Computed values

| Crystal | Case | Method | Remark | net Mo GPC at 100 °C [atoms/nm²] | net Mo GPC at 200 °C [atoms/nm²] | net Mo GPC at 300 °C [atoms/nm²] |
|---|---|---|---|---|---|---|
| Mo-on-Mo(111) thermal ALD (precursor: Mo(N(CH3)2)4, reactant: O3) | doses: 10 Pa for 2 s then 100 Pa for 10 s, with 5 s purges | a mean-field microkinetic model on RPBE//rev-vdW-DF2 (worse than guessing on published processes) | this model missed its lab check; the growth of metal is probably false, as such processes give oxides; the model has no sink for the precursor's carbon, so any that stays limits growth; saturation is unsure, as dense layers rebuild the surface; no growth of Mo, with solid Mo4O11 favoured; that may be false, as this functional puts deposition too far uphill | 0.00 | 0.00 | 0.00 |